At the GGA-PBEsol level, Li4ZnP2 (R3m) shows a fraction of the positive thermal expansion canceled by negative-Grüneisen modes at 300 K (PBEsol) of 0.0 % and a bulk modulus at 0 K times the square of the mean linear thermal expansion coefficient at 300 K (PBEsol) of 36.6 J/(m³ K²).
According to GGA-PBEsol, RhNaCs₂F₆ (Fm-3m) has a fraction of the positive thermal expansion canceled by negative-Grüneisen modes at 300 K (PBEsol) of 0.0 %.